We ran BLYP on tetragonal Ca2ScNbO6 [No. 123] and found that its calculated bandgap energy is 1.27 eV.

We ran DFT (PBEsol) on orthorhombic ordered Sn0.5Si0.5O2 [No. 65] and found that its calculated bandgap energy is 2.07 eV.

When tetragonal Mg2LuTaO6 [No. 123] is calculated with HSE03, the calculated bandgap energy is 1.59 eV.

When monoclinic TaVW2 [No. 10] is calculated with DFT (r2SCAN), the calculated bandgap energy is 0.00 eV.

When rocksalt MgS [No. 225] (-1% biaxial strain in the (001) plane) is calculated with B3LYP, the calculated bandgap energy is 4.20 eV.

We ran DFT-LDA on a two-dimensional crystal of BSb and found that its calculated bandgap energy is 0.00 eV.

We ran HSE06@PBE on monoclinic SnGeSi2O8 [No. 5] and found that its calculated bandgap energy is 5.13 eV.

We ran RPBE on orthorhombic WTiO4 [No. 65] (at 8 GPa) and found that its calculated bandgap energy is 0.00 eV.

When rhombohedral CsGeCl3 (on the lattice of CsGeBr3) is calculated with GW (G0W0 from PBE), the calculated bandgap energy is 3.48 eV.

When KAlTe2 [I4/mcm] (+2% biaxial strain in the (001) plane, other dimensions held) is calculated with WC, the calculated bandgap energy is 1.68 eV.

We ran DFT (r2SCAN) on orthorhombic ordered AlAs0.25Sb0.75 [No. 65] (at 6 GPa) and found that its calculated bandgap energy is 0.00 eV.

We ran GLLB-SC on monoclinic PbCd5S2Se4 [No. 8] (-1.5% uniaxial strain along [010]) and found that its calculated bandgap energy is 1.58 eV.